Calculated properties

Within r2SCAN+rVV10, a free-standing (110) film of 8 cation layers cut from polar orthorhombic (Pca21) Hf0.5Zr0.5O2 (polar axis c, Hf and Zr in alternate planes, at +1.5% biaxial strain, bare) (remark: not checked against measurements; the k-mesh can miss a band edge) is found to have an electron affinity measured from the bulk E$_{C}$ to the mean of the two surface vacuum levels of 1.63 eV. Within r2SCAN+rVV10, an M-phase (P21/c) ZrO$_{2}$ (001) film with 12 layers of metal ions and vacuum on both sides (clean surface) (remark: not checked against measurements; the k-mesh can miss a band edge) is found to have an electron affinity measured from the bulk E$_{C}$ to the mean of the two surface vacuum levels of 3.42 eV. a free-standing (011) film of 8 cation layers cut from polar orthorhombic (Pca21) HfO2 (polar axis c, with 3 H2O taken up on each face and 1 × (H⁺ taken off on the positive face and H⁺ added on the negative face) per 37 Å² cell) was studied in one-shot HSE06 on r2SCAN+rVV10 orbitals and geometries (remark: not checked against measurements; some molecules are loosely bound and turn easily; sensitive to the arrangement of H; the k-mesh can miss a band edge), where its EA (bulk band edge, positive polar face) equals 1.03 eV and its χ (bulk CBM, P⁻ surface) equals 1.11 eV.